Zr2VB6 in P6/mmm, hexagonal; r2SCAN meta-GGA; electric field gradient V_zz at Zr: 3.86 ×10²¹ V/m²; zirconium electric field gradient (EFG) asymmetry parameter: 0.01; modulus of the zirconium nuclear quadrupole coupling e²Qq/h: 16.4 MHz; highest zero-field quadrupole resonance frequency of the Zr nuclei: 4.93 MHz; electric field gradient V_zz at V: -0.71 ×10²¹ V/m²; vanadium electric field gradient (EFG) asymmetry parameter: 0.02